a-SiCN:H (39 at.% H, Si36N22C28H54), one triplet O2 molecule, at one cell's bottleneck, centred 2.04 Å from the nearest atom of the undisturbed glass, closest contact O to H 2.20 Å, at the transition state
functional: r2SCAN+rVV10
remark: the glass is a bond-switching model; the search can miss sites where the gas takes an electron or reacts
highest harmonic frequency of the guest (host atoms fixed): 1570 cm^-1
guest harm. vib. freq. (2nd highest, glass fixed): 200 cm^-1
3rd highest harmonic frequency of the guest (host atoms fixed): 170 cm^-1
4th highest harmonic frequency of the guest (host atoms fixed): 150 cm^-1
5th highest harmonic frequency of the guest (host atoms fixed): 100 cm^-1

oxygen vacancy near the interface between nitrided SiO2 and the polar faces of 4H-SiC, 0.9 Å into the amorphous SiO2 from interface 1, the Si face, (0001), of 4H-SiC against nitrided SiO2
functional: HSE06 hybrid DFT
remark: one site in one model; this method missed its lab check
defect level (+2/0) above EV of 4H-SiC: 0.25 eV